Relaxed structures from a DFT study of the Ga vacancy at the As core of the perfect 60° dislocation in GaAs (F-43m)

They can include metastable forms and reference structures, such as a clean host or a free molecule. Learned potentials proposed many of the starting structures, and made any amorphous part.

The defect in the dipole's cell (As288Ga287, charge -2, net moment 1 μB), relaxed in r2SCAN:
575
Lattice="18.9511 -19.7375 -0.8986 22.6495 19.7375 0.508 0 0 16.0337" pbc="T T T"
As 24.809 -0.423 -0.207
As 23.006 -3.701 0.028
Ga 18.326 -2.872 0.019
Ga 25.314 -2.861 0.027
As 16.09 -3.745 0.105
As 20.684 -16.871 0.186
Ga 23.082 -16.061 0.153
As 23.211 -13.579 0.224
Ga 25.572 -12.772 0.247
As 25.611 -10.273 0.24
Ga 20.933 -9.453 0.223
As 20.871 -6.989 0.17
As 27.956 -6.907 0.221
Ga 16.26 -6.189 0.225
Ga 23.177 -6.164 0.153
As 30.34 -3.425 0.192
Ga 16.139 -16.046 0.251
As 16.289 -13.591 0.31
Ga 18.592 -12.746 0.255
As 18.628 -10.286 0.262
Ga 27.953 -9.425 0.287
Ga 30.299 -5.976 0.287
Ga 14.069 -9.485 0.367
As 14.006 -7.062 0.366
Ga 11.623 -3.022 0.401
As 11.107 -0.672 0.415
As 11.782 -10.286 0.481
Ga 32.886 -2.732 0.491
Ga 9.458 -6.329 0.58
As 40.466 -0.442 0.635
As 7.159 -7.047 0.701
As 9.429 -3.946 0.661
As 33.528 -0.318 0.714
Ga 35.935 0.434 0.667
Ga 5.189 -2.851 0.825
As 36.477 2.858 0.82
Ga 34.444 7.041 0.941
As 5.756 -0.45 1.021
Ga 8.218 0.294 0.956
Ga 1.254 0.427 0.994
Ga 32.137 3.961 1
As 32.132 6.353 1.049
As 8.843 2.748 1.143
Ga 29.814 10.286 1.148
As 29.898 3.113 1.16
Ga 27.561 7.082 1.245
Ga 11.332 3.45 1.29
As 11.318 6.013 1.272
Ga 13.644 6.933 1.345
As 13.658 9.456 1.29
As 27.522 9.5 1.252
Ga 22.976 10.285 1.347
Ga 25.337 13.596 1.321
Ga 25.445 3.744 1.421
As 18.404 6.157 1.423
As 25.313 6.19 1.357
Ga 20.709 6.986 1.413
As 20.671 9.446 1.379
Ga 16.002 10.278 1.356
As 23.033 12.739 1.369
As 16.067 12.765 1.356
Ga 18.428 13.56 1.391
As 18.634 16.022 1.445
As 25.517 16.041 1.393
Ga 21.012 16.864 1.443
As 16.245 2.841 1.495
As 23.207 2.865 1.521
Ga 18.545 3.691 1.515
As 14.442 -0.529 1.644
Ga 16.666 0.394 1.728
As 21.346 -0.434 1.788
As 28.268 -0.35 1.789
Ga 23.605 0.425 1.758
As 19.511 -3.713 2.043
Ga 21.787 -2.875 2.005
Ga 30.28 0.888 2.035
As 26.598 -3.647 2.074
Ga 14.92 -2.92 2.094
Ga 28.949 -2.758 2.128
As 17.224 -16.889 2.24
Ga 19.565 -16.035 2.196
Ga 22.057 -12.747 2.226
As 22.098 -10.275 2.227
Ga 24.426 -9.45 2.23
As 17.416 -7.011 2.229
As 24.385 -6.972 2.172
Ga 19.695 -6.17 2.167
Ga 26.712 -6.126 2.199
As 19.724 -13.571 2.25
Ga 15.191 -12.746 2.327
As 15.207 -10.311 2.35
As 29.119 -10.312 2.311
Ga 17.487 -9.461 2.271
As 31.476 -6.88 2.32
Ga 12.866 -6.283 2.392
As 12.745 -3.875 2.367
Ga 10.635 -9.521 2.508
Ga 33.856 -6.117 2.456
As 34.025 -3.636 2.5
As 10.603 -7.12 2.55
Ga 36.464 -2.863 2.557
Ga 39.386 0.412 2.648
Ga 6.076 -6.199 2.729
Ga 8.472 -3.078 2.738
As 37.002 -0.436 2.659
As 6.167 -3.77 2.817
Ga 32.576 0.714 2.756
Ga 35.469 3.772 2.842
As 35.547 6.196 2.917
As 2.29 -0.419 3.016
Ga 4.675 0.427 3.007
As 33.175 3.073 2.969
As 9.097 -0.717 3.068
As 5.227 2.858 3.09
Ga 7.674 3.618 3.124
Ga 30.996 7.109 3.079
As 30.964 9.51 3.127
Ga 28.765 3.905 3.18
As 7.765 6.115 3.172
As 28.714 6.313 3.232
As 12.657 2.705 3.349
Ga 10.141 6.892 3.251
As 24.113 9.456 3.344
Ga 12.486 10.327 3.273
Ga 26.394 10.311 3.272
As 26.427 12.745 3.311
As 26.598 2.914 3.429
As 14.872 6.123 3.375
As 21.879 6.16 3.422
Ga 17.199 6.966 3.413
Ga 24.159 7.007 3.365
As 17.177 9.443 3.369
Ga 19.506 10.264 3.382
As 19.573 12.728 3.393
Ga 21.902 13.565 3.382
As 22.102 16.021 3.442
Ga 24.439 16.889 3.407
Ga 13.129 0.244 3.531
As 19.757 2.86 3.545
Ga 14.973 3.635 3.455
Ga 22.033 3.704 3.51
Ga 27.04 0.496 3.743
As 17.87 -0.443 3.783
As 24.811 -0.426 3.8
Ga 20.136 0.414 3.757
As 23.007 -3.704 4.037
Ga 18.328 -2.878 4.028
Ga 25.314 -2.863 4.036
As 16.09 -3.748 4.114
As 20.663 -16.862 4.203
Ga 23.043 -16.029 4.195
As 23.198 -13.559 4.24
As 25.607 -10.268 4.248
Ga 20.933 -9.459 4.232
As 20.87 -6.994 4.179
As 27.955 -6.913 4.227
Ga 16.264 -6.194 4.236
Ga 23.177 -6.168 4.161
As 30.34 -3.428 4.198
Ga 16.142 -16.045 4.259
As 16.287 -13.589 4.32
Ga 25.56 -12.76 4.265
Ga 18.593 -12.749 4.264
As 18.626 -10.289 4.27
Ga 27.953 -9.433 4.294
Ga 30.298 -5.98 4.293
Ga 14.078 -9.515 4.37
As 14.022 -7.097 4.362
Ga 11.642 -3.058 4.387
As 11.792 -10.319 4.476
Ga 32.886 -2.732 4.498
As 11.134 -0.691 4.469
Ga 9.467 -6.395 4.59
As 7.155 -7.065 4.707
As 9.463 -4.012 4.695
As 40.447 -0.44 4.651
As 33.529 -0.317 4.72
Ga 35.938 0.438 4.672
Ga 5.161 -2.865 4.84
As 36.478 2.864 4.828
Ga 34.449 7.015 4.943
As 5.69 -0.445 5.048
Ga 8.105 0.321 5.006
Ga 1.22 0.438 5.027
Ga 32.136 3.953 5.007
As 32.132 6.343 5.056
As 8.809 2.733 5.161
As 29.897 3.105 5.167
Ga 29.812 10.266 5.155
Ga 11.327 3.432 5.302
As 11.311 5.994 5.288
Ga 27.559 7.073 5.253
As 13.654 9.444 5.299
As 27.518 9.491 5.26
Ga 25.328 13.587 5.33
Ga 25.445 3.739 5.428
As 18.397 6.148 5.432
As 25.31 6.184 5.364
Ga 13.643 6.919 5.357
Ga 20.704 6.979 5.421
As 20.665 9.44 5.386
Ga 15.998 10.271 5.365
Ga 22.97 10.279 5.355
As 23.024 12.734 5.378
As 16.064 12.759 5.365
Ga 18.425 13.556 5.401
As 25.495 16.038 5.402
As 16.237 2.831 5.507
As 23.206 2.86 5.527
Ga 18.543 3.681 5.525
As 18.63 16.019 5.456
Ga 21.006 16.862 5.459
As 14.368 -0.536 5.714
Ga 16.629 0.382 5.746
As 21.35 -0.439 5.792
As 28.269 -0.354 5.797
Ga 23.608 0.421 5.764
Ga 21.787 -2.88 6.014
Ga 30.283 0.882 6.043
As 19.509 -3.716 6.054
As 26.6 -3.649 6.081
Ga 14.938 -2.927 6.112
Ga 28.95 -2.76 6.135
Ga 19.561 -16.03 6.224
As 22.097 -10.273 6.241
Ga 24.425 -9.45 6.244
As 17.415 -7.015 6.24
As 24.385 -6.972 6.18
Ga 19.695 -6.173 6.177
Ga 26.712 -6.127 6.205
As 17.22 -16.887 6.254
As 19.721 -13.568 6.265
Ga 15.189 -12.746 6.342
Ga 22.055 -12.744 6.254
As 29.117 -10.313 6.319
Ga 17.485 -9.466 6.282
As 31.475 -6.881 6.327
As 12.784 -3.937 6.329
As 15.203 -10.31 6.371
Ga 12.882 -6.344 6.384
Ga 10.647 -9.584 6.506
As 10.626 -7.197 6.538
Ga 33.854 -6.118 6.463
As 34.022 -3.637 6.508
Ga 36.459 -2.863 6.566
Ga 6.061 -6.237 6.736
Ga 8.409 -3.169 6.726
As 36.993 -0.435 6.668
Ga 39.373 0.416 6.666
As 6.113 -3.808 6.827
Ga 32.579 0.713 6.765
Ga 35.468 3.775 6.855
As 35.544 6.201 6.935
As 2.277 -0.414 7.035
As 33.175 3.074 6.979
As 8.848 -0.768 7.093
Ga 4.651 0.447 7.058
As 5.208 2.872 7.109
Ga 30.992 7.094 7.086
As 30.962 9.492 7.135
Ga 7.647 3.631 7.158
Ga 28.763 3.897 7.187
As 7.759 6.122 7.181
As 28.711 6.304 7.24
Ga 10.137 6.891 7.268
Ga 12.485 10.326 7.282
Ga 26.386 10.297 7.279
As 26.411 12.73 7.321
As 12.636 2.722 7.398
As 26.596 2.909 7.438
As 14.867 6.117 7.39
As 21.878 6.157 7.429
Ga 17.199 6.961 7.424
Ga 24.157 7.001 7.372
As 17.176 9.44 7.379
As 24.106 9.449 7.352
Ga 19.506 10.261 7.392
As 19.572 12.727 7.403
Ga 21.903 13.564 7.394
Ga 24.442 16.889 7.431
Ga 14.985 3.631 7.478
Ga 22.035 3.701 7.516
As 22.104 16.021 7.455
As 19.76 2.857 7.552
Ga 13.185 0.318 7.69
As 17.878 -0.445 7.781
As 24.813 -0.429 7.807
Ga 20.143 0.411 7.757
Ga 27.041 0.493 7.75
As 23.009 -3.706 8.046
Ga 18.329 -2.879 8.041
Ga 25.316 -2.865 8.043
As 16.09 -3.753 8.131
As 20.671 -16.864 8.221
Ga 20.932 -9.457 8.244
As 20.871 -6.994 8.189
As 27.956 -6.908 8.233
Ga 16.261 -6.2 8.247
Ga 23.178 -6.169 8.17
As 30.339 -3.426 8.207
As 11.014 -0.905 8.229
Ga 16.138 -16.045 8.273
Ga 23.064 -16.045 8.256
As 16.286 -13.59 8.333
As 23.205 -13.569 8.259
Ga 25.566 -12.766 8.295
Ga 18.591 -12.748 8.279
As 18.627 -10.289 8.282
As 25.609 -10.27 8.258
Ga 27.952 -9.426 8.302
Ga 30.299 -5.977 8.301
Ga 11.638 -3.272 8.344
Ga 14.071 -9.502 8.392
As 14.01 -7.079 8.397
As 11.784 -10.303 8.513
Ga 32.886 -2.732 8.506
Ga 9.469 -6.529 8.568
As 9.452 -4.167 8.616
As 7.139 -7.099 8.713
As 40.443 -0.44 8.661
As 33.528 -0.317 8.73
Ga 35.935 0.437 8.684
As 36.475 2.862 8.84
Ga 5.183 -2.862 8.875
Ga 32.137 3.956 9.018
Ga 34.446 7.028 8.966
As 5.65 -0.423 9.095
Ga 1.216 0.439 9.056
Ga 8.003 0.421 9.099
As 32.131 6.347 9.069
As 8.788 2.787 9.195
As 29.897 3.109 9.178
Ga 29.799 10.24 9.163
As 11.306 6.015 9.308
Ga 27.554 7.061 9.261
As 13.655 9.451 9.308
As 27.507 9.476 9.267
Ga 25.334 13.594 9.346
Ga 11.339 3.465 9.371
Ga 25.443 3.735 9.437
As 18.405 6.155 9.441
As 25.306 6.179 9.373
Ga 13.645 6.928 9.374
Ga 20.711 6.984 9.429
As 20.671 9.444 9.396
Ga 16 10.274 9.375
Ga 22.975 10.283 9.366
As 23.031 12.738 9.389
As 16.064 12.762 9.372
Ga 18.425 13.558 9.41
As 25.508 16.044 9.422
As 16.251 2.842 9.524
As 23.205 2.859 9.536
Ga 18.555 3.689 9.533
As 18.627 16.02 9.463
Ga 21.001 16.863 9.469
As 14.406 -0.522 9.738
Ga 16.66 0.396 9.74
As 21.353 -0.439 9.796
As 28.268 -0.352 9.807
Ga 23.61 0.42 9.77
Ga 21.789 -2.879 10.022
As 19.512 -3.716 10.063
As 26.6 -3.648 10.09
Ga 14.908 -2.941 10.111
Ga 28.95 -2.758 10.144
Ga 30.281 0.885 10.055
Ga 19.56 -16.033 10.236
As 24.387 -6.972 10.189
Ga 19.695 -6.173 10.185
Ga 26.713 -6.126 10.215
As 17.219 -16.888 10.263
As 19.724 -13.57 10.275
Ga 22.058 -12.743 10.265
As 22.098 -10.272 10.25
As 29.121 -10.292 10.326
Ga 17.485 -9.464 10.291
Ga 24.428 -9.449 10.253
As 17.416 -7.015 10.25
As 31.478 -6.871 10.335
Ga 15.188 -12.744 10.352
As 15.203 -10.308 10.382
Ga 12.859 -6.287 10.416
As 12.726 -3.87 10.409
As 9.69 -0.886 10.36
Ga 10.638 -9.534 10.546
Ga 33.857 -6.112 10.472
As 34.023 -3.633 10.517
As 10.601 -7.134 10.598
Ga 8.587 -3.152 10.634
Ga 36.461 -2.861 10.576
Ga 6.101 -6.17 10.738
As 36.995 -0.434 10.679
Ga 39.375 0.415 10.679
As 6.229 -3.737 10.832
Ga 32.577 0.714 10.775
Ga 35.467 3.775 10.866
As 35.544 6.199 10.949
As 2.282 -0.419 11.047
As 33.174 3.074 10.99
As 5.259 2.838 11.142
Ga 30.995 7.106 11.099
As 30.963 9.507 11.15
Ga 4.684 0.393 11.189
Ga 28.765 3.904 11.199
As 7.773 6.118 11.201
Ga 7.74 3.607 11.312
As 28.713 6.312 11.251
Ga 10.136 6.921 11.293
Ga 12.489 10.34 11.291
Ga 26.403 10.32 11.287
As 26.448 12.756 11.325
As 12.666 2.756 11.426
As 26.597 2.914 11.448
As 14.884 6.143 11.4
As 21.884 6.164 11.439
Ga 17.208 6.977 11.431
Ga 24.164 7.012 11.381
As 17.183 9.453 11.388
As 24.12 9.462 11.361
Ga 19.511 10.269 11.4
As 19.576 12.732 11.411
Ga 21.905 13.567 11.403
Ga 24.435 16.895 11.445
Ga 14.983 3.657 11.482
Ga 22.039 3.707 11.526
As 22.101 16.022 11.461
As 19.763 2.864 11.563
Ga 13.148 0.3 11.66
As 17.888 -0.437 11.784
As 24.812 -0.426 11.816
Ga 20.15 0.417 11.759
Ga 27.041 0.496 11.76
Ga 18.322 -2.875 12.043
As 16.082 -3.747 12.132
As 23.009 -3.704 12.054
Ga 25.316 -2.863 12.052
As 20.675 -16.868 12.227
Ga 23.072 -16.047 12.235
As 20.872 -6.992 12.197
As 27.956 -6.904 12.244
Ga 23.178 -6.167 12.178
As 30.339 -3.423 12.216
Ga 16.137 -16.044 12.281
As 16.287 -13.589 12.341
As 23.211 -13.568 12.264
Ga 25.574 -12.759 12.295
Ga 18.592 -12.747 12.285
As 18.628 -10.288 12.29
As 25.611 -10.264 12.268
Ga 20.933 -9.455 12.251
Ga 27.954 -9.421 12.313
Ga 16.258 -6.192 12.252
Ga 30.3 -5.974 12.311
Ga 14.069 -9.491 12.399
As 14.007 -7.068 12.403
Ga 11.621 -2.994 12.433
As 11.028 -0.62 12.352
As 11.786 -10.299 12.524
Ga 32.885 -2.73 12.516
Ga 9.455 -6.303 12.612
As 7.161 -7.034 12.726
As 9.431 -3.907 12.737
As 40.449 -0.439 12.674
As 33.527 -0.316 12.74
Ga 35.934 0.437 12.694
As 36.475 2.862 12.849
Ga 5.156 -2.795 12.858
As 5.968 -0.527 12.995
Ga 32.136 3.958 13.028
Ga 34.445 7.031 12.975
Ga 1.227 0.429 13.065
As 32.132 6.349 13.079
As 8.951 2.565 13.185
As 29.897 3.111 13.188
Ga 29.817 10.295 13.173
Ga 11.252 3.539 13.334
As 11.347 6.072 13.306
Ga 27.563 7.086 13.27
As 13.67 9.48 13.316
As 27.526 9.506 13.277
Ga 25.338 13.586 13.346
Ga 25.447 3.746 13.446
As 18.407 6.162 13.45
As 25.315 6.192 13.382
Ga 13.661 6.967 13.378
Ga 20.712 6.988 13.438
As 20.672 9.447 13.404
Ga 16.01 10.292 13.383
Ga 22.976 10.283 13.373
As 23.034 12.734 13.394
As 16.072 12.775 13.381
Ga 18.431 13.565 13.418
As 25.519 16.02 13.409
As 16.252 2.855 13.527
As 23.209 2.866 13.546
Ga 18.552 3.698 13.543
As 18.632 16.025 13.473
Ga 21.008 16.866 13.479
As 14.456 -0.505 13.699
Ga 16.681 0.413 13.749
As 21.352 -0.433 13.805
As 28.267 -0.35 13.817
Ga 23.61 0.426 13.779
Ga 21.785 -2.875 14.028
As 19.508 -3.712 14.067
As 26.6 -3.646 14.1
Ga 14.919 -2.912 14.122
Ga 30.28 0.887 14.064
Ga 19.561 -16.033 14.232
As 24.386 -6.97 14.199
Ga 19.694 -6.168 14.192
Ga 26.713 -6.124 14.225
Ga 28.95 -2.756 14.154
As 17.22 -16.889 14.269
As 19.725 -13.569 14.28
Ga 22.059 -12.742 14.262
As 22.099 -10.271 14.257
As 29.122 -10.292 14.338
Ga 17.485 -9.461 14.297
Ga 24.428 -9.447 14.261
As 17.415 -7.011 14.256
As 31.478 -6.87 14.346
Ga 15.188 -12.74 14.358
As 15.203 -10.304 14.386
Ga 12.86 -6.256 14.416
As 12.739 -3.842 14.406
Ga 10.633 -9.5 14.538
Ga 33.857 -6.112 14.482
As 34.023 -3.633 14.526
As 10.598 -7.096 14.582
Ga 36.461 -2.862 14.584
As 36.994 -0.435 14.687
Ga 39.374 0.414 14.684
Ga 6.093 -6.159 14.759
As 6.19 -3.735 14.824
Ga 8.457 -2.844 14.782
Ga 32.576 0.714 14.784
As 9.187 -0.486 14.914
Ga 4.807 0.36 14.942
Ga 35.467 3.776 14.874
As 2.355 -0.427 15.03
As 33.174 3.074 14.998
As 35.545 6.201 14.955
As 5.292 2.823 15.097
Ga 7.777 3.593 15.071
Ga 30.996 7.118 15.105
Ga 28.765 3.91 15.206
As 7.783 6.106 15.194
As 30.964 9.521 15.154
As 28.715 6.32 15.258
Ga 10.142 6.919 15.279
Ga 12.49 10.341 15.3
Ga 26.402 10.325 15.298
As 26.444 12.758 15.336
As 12.652 2.737 15.359
As 14.88 6.136 15.402
As 21.884 6.166 15.447
Ga 17.203 6.975 15.44
Ga 24.164 7.014 15.39
As 17.183 9.452 15.395
As 24.12 9.463 15.37
Ga 19.511 10.27 15.408
As 19.579 12.733 15.418
Ga 21.91 13.569 15.408
Ga 24.463 16.895 15.428
As 26.598 2.918 15.456
Ga 14.962 3.644 15.485
Ga 22.038 3.71 15.535
As 22.119 16.023 15.466
Ga 13.117 0.267 15.577
As 19.763 2.865 15.571
As 17.893 -0.435 15.798
Ga 20.152 0.419 15.774
Ga 27.038 0.499 15.769
